Simulation summary

Q: What does r²SCAN+rVV10 give for hexagonal NaSnP (#186)?
A: The lowest optical phonon frequency at Γ is -11 cm-1 and the highest optical phonon frequency for q → 0 including the nonanalytic term is 328 cm-1.

Q: What does r²SCAN+rVV10 give for K2Se3 (Cmc21)?
A: The lowest optical phonon frequency at Γ is 52 cm-1 and the highest optical phonon frequency for q → 0 including the nonanalytic term is 253 cm-1.

Q: What does r²SCAN+rVV10 give for pyrite-type CdSe2?
A: The lowest optical phonon frequency at Γ is 41 cm-1 and the highest vibrational frequency is 272 cm-1.

Task: estimate the r²SCAN+rVV10 result for rhombohedral Na2BiCuBr6 (#146).
Answer: lowest optical phonon frequency at Γ 40 cm-1 and highest optical phonon frequency for q → 0 including the nonanalytic term 206 cm-1

Task: estimate the r²SCAN+rVV10 result for monoclinic thallium antimony sulfide (#15).
Answer: lowest optical phonon frequency at Γ 21 cm-1, highest optical phonon frequency for q → 0 including the nonanalytic term 340 cm-1 and mean polar phonon frequency 39 cm-1

Q: What does r2SCAN give for hexagonal Li2IrN (#191)?
A: The lowest optical phonon frequency at Γ is -232 cm-1 and the highest Γ-point phonon frequency without LO–TO splitting is 956 cm-1.

Q: What does r²SCAN+rVV10 give for triclinic Na3Sn2Cl7 (#1)?
A: The lowest optical phonon frequency at Γ is 49 cm-1, the highest optical phonon frequency for q → 0 including the nonanalytic term is 266 cm-1 and the mean polar phonon frequency is 95 cm-1.

Task: estimate the r²SCAN+rVV10 result for monoclinic LaIO4 (#9).
Answer: lowest optical phonon frequency at Γ 40 cm-1, highest optical phonon frequency for q → 0 including the nonanalytic term 812 cm-1 and smallest principal static dielectric constant 15.56